crystal	space group	case	method	result
monoclinic SrTaF7	P21/m, #11	point defect Ti_Ta, in the growth that favours it most	r2SCAN with HSE06 band edges	formation energy with Fermi level at valence band top (charge +1) 0.98 eV; formation energy with Fermi level at valence band top (charge 0) 1.74 eV; formation energy with Fermi level at valence band top (charge -1) 3.89 eV; formation energy with Fermi level at valence band top (charge -2) 11.41 eV
Sc4GeTe4	C2/m	(31-2) surface, ending in Sc over Sc2GeTe4	r2SCAN+rVV10	outer atoms move out from slab middle (Sc) -0.25 Å
Cu2HgSiSe4	I-42m	(101) surface, ending in half a plane of Hg over Se, from the bulk band edges	hybrid DFT (HSE06)	ionization energy 5.3 eV
C40 TaSi2(0001) surface	-	top layer TaSi2, then TaSi2	DFT (r2SCAN)	outer atoms move out from slab middle (Ta) -0.08 Å; outer atoms move out from slab middle (Si) 0.10 Å